With HISS, we obtain for the (100) Cs₂CuMnCl₆ surface (space group I4/mmm) (3.6 Å film) a net spin moment of 0.40 Bohr magnetons per atom.
With PBEsol, we obtain for the (11-20) surface of Co2Pd3Ni (space group P3m1) (3.9 Å film) a net spin moment of 0.94 Bohr magnetons per atom.